Calculated properties

- low-cristobalite SiO<sub>2</sub>(101) (single-silanol coverage: 4.9 nm⁻²), band of the O-H stretch of hydrogen-bonded OH bonded to Si (the lower in wavenumber of 2 such; 2 modes per cell) at the reacting site after the step Ge-O-H* + HfCl4 → Ge-O-HfCl3* + HCl (earlier: GeCl4 binds at O-H and loses Cl as HCl, then H2O replaces the grafted group's Cl with OH, releasing HCl (three times)), simulation cell of 1.6 nm²: r²SCAN+rVV10 (remark: such values missed their lab check in r2SCAN+rVV10; the product may have lower forms; rough for a hydrogen-bonded group) anharmonic wavenumber estimated from a Morse potential 3265 cm⁻¹
- β-Si<sub>3</sub>N<sub>4</sub>(0001) functionalized with NH<sub>2</sub> at 6.0/nm² and NH at 6.0/nm², band of the N-H stretch of weakly hydrogen-bonded NH bonded to two Si (one mode per cell) at the reacting site after the step N-HfCl3* + N2H4 → N-HfCl2(NHNH2)* + HCl (earlier: HfCl4 binds at N-H and loses Cl as HCl), simulation cell of 1.5 nm²: r²SCAN+rVV10 (remark: such values missed their lab check in r2SCAN+rVV10; the product may have lower forms; rough for a hydrogen-bonded group) anharmonic wavenumber estimated from a Morse potential 3263 cm⁻¹